We ran G0W0@PBEsol on r²SCAN+rVV10 geometries on rutile-type TiO2 ((101) film clamped to the lattice of SnO2, space group Pc) (remark: not checked against measurements) and found that its calculated bandgap energy is 3.85 eV.

When Mg-substituted polar orthorhombic Hf0.5Zr0.5O2 with Mg on 3.12% of cation sites and 1.56% of the O sites vacant to compensate it ((111) film, in-plane biaxial strain +1%, a single quasi-random Zr16Hf15MgO63 configuration) is calculated with HSE06 on r²SCAN+rVV10 geometries (remark: not checked against measurements), the calculated bandgap energy (counting any defect levels) is 5.24 eV.

When polar orthorhombic (Pca21) HfO2 with Al on 6.25% of the cation sites and compensating vacancies on 1.56% of the O sites ((001) film at -1% biaxial strain, one quasi-random Hf30Al2O63 cell, uniform polarization reversal with the polar and spacer layers swapping roles) is calculated with HSE06 on r²SCAN+rVV10 geometries, the calculated bandgap energy (at the transition state) is 5.57 eV.

When wurtzite AlN alloyed with Nd at 33.3% of the cation sites (zero pressure, one Al32Nd16N48 SQS) is calculated with HSE06 (remark: this method missed its lab check; 4f levels left out), the calculated bandgap energy (counting any defect levels) is 3.28 eV.

We ran HSE06 on r²SCAN+rVV10 geometries on rock-salt GaN co-doped with 4.17 at.% Zn and 2.08 at.% Nb (cation basis) (zero pressure, one Ga45Zn2NbN48 SQS) (remark: this method missed its lab check) and found that its calculated bandgap energy (counting any defect levels) is 1.75 eV.

When wurtzite GaN alloyed with Sc at 16.7% of cation sites, where Sc-containing and Sc-free basal cation planes alternate (no external stress, supercell composition Ga40Sc8N48) is calculated with r2SCAN (remark: the same calculation in HSE06 missed its lab check), the calculated bandgap energy (counting any defect levels) is 2.66 eV.

When layered hexagonal (held flat) ZnO with Sc on 4.17% of the cation sites and compensating vacancies on 2.08% of the cation sites (stress-free, one quasi-random Zn45Sc2O48 cell) is calculated with HSE06 on r²SCAN+rVV10 geometries (remark: this method missed its lab check), the calculated bandgap energy (counting any defect levels) is 2.76 eV.

When wurtzite AlN alloyed with Y at 16.7% of the cation sites ((0001) film, in-plane biaxial strain -3%, a single quasi-random Al40Y8N48 configuration) is calculated with PBEsol (remark: the same calculation in HSE06 missed its lab check), the calculated bandgap energy (counting any defect levels) is 3.30 eV.

When an R-type MoSe2 homobilayer with AbA BcB stacking (under a normal load of 2 GPa, stacking sequence read from the bottom, uppercase = anion) is calculated with r²SCAN+rVV10 (remark: not checked against measurements), the calculated bandgap energy is 1.16 eV.

We ran HSE06 on r²SCAN+rVV10 geometries on TiO2 (anatase) (I41/amd film, (001) orientation, epitaxially clamped to CaRuO3) (remark: not checked against measurements) and found that its calculated bandgap energy is 3.58 eV.

When an AbC AcB-stacked antiparallel heterobilayer of SnSe2 on ZrSe2 (stacking sequence read from the bottom up, capital letters denote anions, lattice-matched by strain) is calculated with r²SCAN+rVV10 (remark: not checked against measurements), the calculated bandgap energy is 0.75 eV.

We ran HSE06 on polar o-ZrO2 co-doped on the cation sublattice with Sc (12.5%) and Nb (12.5%) (zero pressure, one Zr24Sc4Nb4O64 SQS) (remark: not checked against measurements) and found that its calculated bandgap energy (counting any defect levels) is 4.69 eV.